First-principles data

crystal  space group  system  functional  result
LiGaBr4  I-4  -  HSE06  computed band gap 5.03 eV
AlB$_5$Mn$_4$  Cmcm  -  r2SCAN  density 5.64 g/cm³; energy above competing phases 20 meV/atom; states at Fermi level 0.33 per eV per atom
Fe2NiSi3  Cmmm  -  r2SCAN  shear modulus 79 GPa; Young's modulus 212 GPa
Al$_6$CuGa$_3$N$_{32}$TaV$_7$Zn$_{14}$  P1  Li atom occupying a Zn lattice site (Li$_{\mathrm{Zn}}$)  the study of a defect (r²SCAN, against HSE06's band edges, with one trapped carrier's self-interaction removed)  defect's formation energy in mid-gap, under the growth that favours it 0.57 eV